Simulation summary

crystal  space group  method  crystallographic density Dx [g cm⁻³]  energy relative to competing phases [meV atom⁻¹]  cohesive energy Ec [eV atom⁻¹]  total DOS at the Fermi energy [per eV per atom]
HfScZr  Pmmn  DFT-r2SCAN  7.49  12  5.36  0.86